Simulation summary

corundum-type V2O3 (0001) surface, 4.8 Å film; AM05 (remark: doubtful: it includes the strain energy of another functional's geometry); surface energy per unit area: 1.7 J m⁻²
PbSnTe2 in P4/mmm, (110) surface, 12.7 Å film; HSE06 hybrid DFT; EA: 3.4 eV
GeSiO4 in C2; DFT (PBE) (remark: doubtful: it includes the strain energy of another functional's geometry); heat of formation: -2.1 eV atom⁻¹
MgZn4S4Se in R3m, (11-20) surface, 5.8 Å film; r2SCAN meta-GGA; surface energy per unit area: 0.6 J m⁻²
Ag3As in P63cm, neutral Ag vacancy (site 3 of 4), 24-atom cell, Ag-rich; PET-MAD-S 1.6 (machine-learned potential); formation energy: 0.2 eV
L12 TiCo3 (111) surface in Pm-3m, no. 221, 8.2 Å film; DFT (PBEsol); DOS near E_F (about ±0.2 eV): 1.093 states/eV per atom; spin polarization near E_F: -47.56 %; largest local spin magnetic moment μ_spin: 1.242 Bohr magnetons
ordered Hf0.5Ti0.5Si (010) surface in P2_1/m, no. 11, 7.4 Å film; DFT (PBEsol); DOS near E_F (about ±0.2 eV): 0.605 states/eV per atom
ferroelectric orthorhombic HfO2, Cu substituting for Hf, 1 in 8; DFT (PBEsol) (remark: doubtful); ΔE_sub: 11.5 eV